Calculated properties

1. Ac<sub>2</sub>SbH<sub>3</sub> (C2/m): r2SCAN energy above the convex hull 21 meV/atom, cohesive energy 3.70 eV/atom, calculated density 7.55 g/cc, ΔE<sub>f</sub> with SOC -0.934 eV/atom
2. Tl2MgGeCl6 (R-3): r2SCAN + SOC r²SCAN energy gap with spin-orbit interaction 3.59 eV